First-principles data

| Compound | Symmetry | System | Method | Result |
|---|---|---|---|---|
| pseudocubic Si3P4 | P-43m | - | DFT-PBEsol | v_L (polycrystal) 7.438 km s⁻¹; polycrystalline shear wave velocity 4.564 km s⁻¹; Debye temperature Θ_D from the average sound velocity 570.4 K |
| Mn2N | P63/mmc | at 6 GPa | TM | N(E) within ~0.2 eV of E_F 0.877 states/eV per atom |